DFT results

## BAl2P2As (space group Imm2, orthorhombic)
r²SCAN results
orientationally averaged effective hole mass (harmonic average): 0.285 mₑ

## Pb3ZrTi2O9 (space group Pmm2), -0.5% biaxial strain in the (001) plane
GGA-PBEsol results
remark: doubtful
orientationally averaged effective hole mass (harmonic average): 0.505 mₑ

## SnGe2Si3N8 (space group C2, monoclinic)
GGA-PBEsol results
remark: doubtful
orientationally averaged effective hole mass (harmonic average): 1.307 mₑ

## ordered Sn0.5Si0.5O2 (space group P21/c, monoclinic), +2% strain along the [100] axis, no transverse cell relaxation
GGA-PBEsol results
orientationally averaged effective hole mass (harmonic average): 1.429 mₑ
strain energy: 3.990 meV atom⁻¹
σ (uniaxial, tension positive): 6.955 GPa

## InSc3Y3N7 (space group R3m, rhombohedral)
GGA-PBE results
remark: doubtful
orientationally averaged effective hole mass (harmonic average): 0.627 mₑ

## CdCs2Se2O6 (space group R-3m, rhombohedral)
DFT-LDA results
remark: doubtful
orientationally averaged effective hole mass (harmonic average): 1.794 mₑ

## Sc2In2BN5 (space group Cm)
GGA-PBEsol results
remark: doubtful
orientationally averaged effective hole mass (harmonic average): 0.708 mₑ

## moissanite-6H (SiC)
AM05 results
orientationally averaged effective hole mass (harmonic average): 0.609 mₑ
experiment: hole mass = 1 m_e (6H, p-type, Hall measurements)

## ordered Cd0.5Zn0.5S (space group P63mc, hexagonal)
GGA-PBEsol results
orientationally averaged effective hole mass (harmonic average): 0.374 mₑ

## PtZrS4 (space group P2/m, monoclinic)
LDA (VWN) results
orientationally averaged effective hole mass (harmonic average): 0.505 mₑ

## Zn3Cd2S4Se (space group R3m, rhombohedral)
revPBE+D3(BJ) results
orientationally averaged effective hole mass (harmonic average): 0.403 mₑ

## ordered Ge0.5Sn0.5O2 (space group C2, monoclinic)
GGA-PBEsol results
remark: doubtful
orientationally averaged effective hole mass (harmonic average): 5.033 mₑ

## AlYN2 (space group P3m1, trigonal), (0001) plane strained biaxially by -0.8%
GGA-PBE results
orientationally averaged effective hole mass (harmonic average): 1.442 mₑ

## Zr2SrBaO6 (space group P4/mmm, tetragonal)
r²SCAN results
remark: doubtful
orientationally averaged effective hole mass (harmonic average): 1.281 mₑ

## Al2B2N3P (space group Pmm2, orthorhombic)
rev-vdW-DF2 results
orientationally averaged effective hole mass (harmonic average): 0.715 mₑ

## As2SiMoO8 (space group Pm, monoclinic)
RPBE results
remark: doubtful
orientationally averaged effective hole mass (harmonic average): 2.268 mₑ